First-principles data

## bare Ru(0001) versus methylated amorphous SiO2 (a model of SiOCH), with 2.8 Si-CH3 and 1.4 OH per nm², initial uptake of bis(ethylcyclopentadienyl)ruthenium after the inhibitor (dimethylamino)trimethylsilane (100 Pa; a full layer wherever it stays), precursor at 10 Pa
transition-state theory on r2SCAN+rVV10 (no better than guessing on published processes) results
remark: this method missed its lab check on sticking probabilities; first steps on ideal surfaces, not a film's selectivity; one patch of a glass that a learned potential made; the slab may have a lower form; this approach missed its lab check on selectivity; uptake on Ru(0001) is rough
base-10 logarithm of the uptake rate on Ru(0001) relative to SiOCH at 150 °C: 23.7
base-10 logarithm of the uptake rate on Ru(0001) relative to SiOCH at 250 °C: 17.9
base-10 logarithm of the uptake rate on Ru(0001) relative to SiOCH at 350 °C: 14.2